Calculations on a (110)-oriented surface of Rb₂MgCdF₆ [No. 225] (11.9 Å thin film) with HSE12s yield an ionization potential of 8.84 eV.
With PBEsol, we obtain for Er_Th in Mg₂Th [No. 227] (on 1 of 8 sublattice sites) (remark: doubtful) a substitution energy of -0.39 eV.
Calculations on RbLi₂F₃ [No. 139] with HSE06 yield a lattice constant a of 3.876 Å, a lattice constant c of 9.901 Å, a density of 3.490 g/cm³, a mean distance to the nearest neighbour of 2.080 Å and a shortest distance between two atoms of 1.898 Å.
With HSE06, we obtain for a neutral Hf vacancy in HfPTe [C2/m] (30-atom cell) a density of states within about 0.4 eV of the Fermi level of 0.249 states/eV per atom.
Calculations on a (110)-oriented surface of Hf₅MnFe₄ [No. 123] (4.4 Å thin film) with r²SCAN yield a net magnetic moment of 0.71 μB per atom.
Calculations on a (100)-oriented surface of BaCoSi [No. 129] (5.8 Å thin film) with r2SCAN+rVV10 (remark: doubtful: it includes the strain energy of another functional's geometry) yield a surface energy of 1.07 J/m².
Calculations on a (0001)-oriented surface of SrCa₈Bi₆ [No. 148] (14.5 Å thin film) with r²SCAN (remark: doubtful: it includes the strain energy of another functional's geometry) yield a surface energy of 0.46 J/m².
With r2SCAN+D3(BJ)-ATM, we obtain for a (010)-oriented surface of SrBiO₂Br [No. 11] (6.4 Å thin film) (remark: doubtful: the cell's symmetry or starting geometry may have kept it from a lower structure) an ionization potential of 5.33 eV.
Calculations on neutral V_Sn (site 3 of 4) in ZrSn₄S₂Se₈ [No. 156] (45-atom simulation cell, with respect to the elemental phases) with rVV10 yield a formation energy of 3.85 eV.
With r²SCAN, we obtain for P_S in Cu₂ZnSnSSe₃ [No. 1] (on 1 of 4 sublattice sites) a lattice constant a of 5.619 Å, a lattice constant b of 5.617 Å, a lattice constant c of 6.892 Å, a mean distance from the doped site to its 4 nearest neighbours of 2.304 Å and a change in volume per atom of -0.027 %.
With PET-MAD-S 1.6 (machine-learned potential), we obtain for PbSiGe₁₆C₂ [No. 6] a shear modulus (Hill average) of 39.07 GPa, a Young's modulus (Hill average) of 98.70 GPa, a highest zone-centre vibration of the computed cell of 630.6 cm⁻¹, an energy of mixing from SiGe8C and PbGe8C in the R3m structure of 2.264 meV/atom, a Poisson's ratio (Hill average) of 0.263 and a longitudinal speed of sound in a polycrystal of 4.684 km/s.
With PBEsol, we obtain for a (112̄0)-oriented surface of Mg₂SeTe [No. 166] (10.0 Å thin film) an electron affinity of 4.25 eV.
Calculations on neutral Mg_Cr in Mg₂Cr₃GaS₈ [No. 166] (28-atom supercell) with SOGGA (remark: not the ground state) yield a net spin moment of the cell of 14.01 μB and a largest spin moment on one atom of 2.854 μB.
Calculations on Zr_W in VW₂CN₂ [No. 187] (on 1 of 8 sublattice sites) with PBEsol yield a substitution energy of -1.31 eV.
Calculations on Si_Ga (2-fold site) in FeGa₅ [No. 140] (on 1 of 20 sublattice sites) with WC (remark: doubtful) yield a net spin moment of the cell of 1.02 μB.
With r²SCAN, we obtain for the (10-10) surface of delafossite CuGaO2 [R-3m] (5.1 Å film) (remark: doubtful) a work function of 5.05 eV.
With r²SCAN, we obtain for a (100)-oriented surface of BaCuSn [No. 129] (7.0 Å thin film) (remark: doubtful) a density of states within about 0.2 eV of the Fermi level of 0.913 states/eV per atom.
Calculations on N_O (next to 2 Sc and 1 W) in Sc₂WBiO₈ [No. 65] (on 1 of 16 sublattice sites) with r²SCAN yield a density of states within about 0.4 eV of the Fermi level of 0.096 states/eV per atom.
With HSE06, we obtain for Ru3Te8 [R-3] a theoretical gap between filled and empty levels of 0.000 eV.
Calculations on a (110)-oriented surface of AuAg [No. 51] (12.2 Å thin film) with AM05 yield a surface energy of 1.31 J/m².
With r2SCAN+D3(BJ), we obtain for a neutral Zr-on-Pt antisite (next to 3 Se and 3 Te) in ZrPt2Se4Te2 [P3m1] (36-atom cell) a mean outward shift of the defect site's first shell of neighbours of 0.167 Å and a largest shift of a host atom of 0.199 Å.
With r²SCAN, we obtain for neutral V_Sr (9-fold site) in Ruddlesden-Popper Sr₃Mn₂O₇ (48-atom supercell) (remark: not the ground state) a mean outward shift of the defect site's first shell of neighbours of 0.094 Å and a largest shift of a host atom of 0.121 Å.
With r2SCAN+D3(BJ), we obtain for Bi_Nb in rhombohedral LiNbO₃ [No. 161] (on 1 of 8 sublattice sites) a substitution energy of 7.35 eV.
With HSE06, we obtain for a sheet of GeSbTe3 (remark: doubtful) a work function of 5.01 eV.